DFT results

[rev-vdW-DF2] trigonal ScNbS2Se2 in P3m1 (remark: doubtful): near-Fermi-level density of states (DOS, window half-width ≈ 0.4 eV) = 0.739 states/eV per atom
[GFN1-xTB (tight binding)] hexagonal NbMoS2Se2 in P-6m2, point defect Sb_Se, 1 of 8 replaced: near-Fermi-level density of states (DOS, window half-width ≈ 0.4 eV) = 0.583 states/eV per atom
[r2SCAN+SOC] C15 YAl2, point defect La_Y, 1 of 8 replaced (remark: doubtful): near-Fermi-level density of states (DOS, window half-width ≈ 0.4 eV) = 0.462 states/eV per atom
[DFT (PBEsol)] W2MoCrN4 in Cm: near-Fermi-level density of states (DOS, window half-width ≈ 0.4 eV) = 0.574 states/eV per atom, spin polarization ratio near the Fermi energy = 15.21 %, max. atomic spin moment m_s = 1.039 μB
[DFT (PBEsol)] B2 YRh in Pm-3m, neutral point defect V_Y, supercell of 32 atoms: near-Fermi-level density of states (DOS, window half-width ≈ 0.4 eV) = 0.448 states/eV per atom
[DFT (PBEsol)] rhombohedral Zr3CN in R32, neutral point defect O_i, supercell of 30 atoms: near-Fermi-level density of states (DOS, window half-width ≈ 0.4 eV) = 0.495 states/eV per atom
[r2SCAN meta-GGA] orthorhombic CoTe2 in Pnnm, point defect Zn_Co, 1 of 8 replaced: near-Fermi-level density of states (DOS, window half-width ≈ 0.4 eV) = 0.692 states/eV per atom
[DFT (PBEsol)] tetragonal W3Ge2Si4 in I4/mmm: near-Fermi-level density of states (DOS, window half-width ≈ 0.4 eV) = 0.189 states/eV per atom